DFT results

AgCo<sub>2</sub>Y<sub>5</sub> (I4/mcm) by r²SCAN -> magnetic moment 0.01 Bohr magnetons per atom
Rh<sub>2</sub>LaCaAs<sub>2</sub> (Imm2) by r²SCAN -> ρ × λ (worst axis) 30.0 ×10⁻¹⁶ Ω m²
CrGaCs<sub>2</sub>F<sub>6</sub> (Fm-3m) by HSE06 -> calculated minimum direct energy gap 5.07 eV
CuBi<sub>2</sub>F<sub>11</sub> (P-1) by r²SCAN -> cell volume per atom 14.4 Å^3/atom